CsCl-type nickel monoaluminide was studied in DFT-PBE, where its density of states N(E) averaged over approximately EF ± 0.2 eV equals 0.423 states/eV per atom.

Within DFT (LDA), a sheet of trigonal TiSSe (P-3m1) (4 layers) (remark: doubtful: it includes the strain energy of another functional's geometry) is found to have an energy of cleavage of 0.30 J m⁻².

cubic PdFe3 (Fm-3m) was studied in DFT-PBE, where its magnetic moment equals 2.18 μB/atom.

Within DFT-r2SCAN, a neutral Sc vacancy (site 2 of 2) in Sc2ZnGeO6 (R3) (40-atom cell) is found to have a total spin magnetic moment of the cell of 3 μ_B and a largest single-site spin moment (m_max) of 0.627 μ_B.

the (100) orthorhombic Pt2GeSi surface (Pmma) (5.0 Å film) was studied in DFT-PBE, where its E_vac − EF equals 4.88 eV.

Neutral V(Te) (site 1 of 6) in a sheet of Bi3SbTe6 (20-atom cell) was studied in HSE03, where its IP equals 5.00 eV.

A neutral Sc vacancy (site 3 of 3) in Sc3InAl2N6 (P3m1) (48-atom cell, from the pure elements) was studied in SevenNet-l3i5 (machine-learned potential), where its defect formation enthalpy ΔHf equals 7.61 eV.

the (11-20) rhombohedral In3GaP4 surface (R3m) (8.2 Å film) was studied in PET-OMat-S (machine-learned potential), where its E_surf equals 0.57 J m⁻².

Within DFT-PBEsol, the (11-20) surface of PtCuAl3 (P3m1) (6.3 Å film) is found to have a density of states N(E) averaged over approximately EF ± 0.2 eV of 0.331 states/eV per atom.

Within PET-MAD-S 1.6 (machine-learned potential), neutral V(Zn) in trigonal KZnLaH6 (P3m1) (54-atom cell, from the pure elements) is found to have a defect formation enthalpy ΔHf of 2.53 eV.

BaSrCuO3 (Imm2) was studied in DFT-PBE (remark: doubtful: it includes the strain energy of another functional's geometry), where its formation energy from the elements equals -2.06 eV per atom.

Within DFT-PBEsol, hexagonal Pt2Sn3 (P63/mmc) is found to have a density of states N(E) averaged over approximately EF ± 0.4 eV of 0.300 states/eV per atom.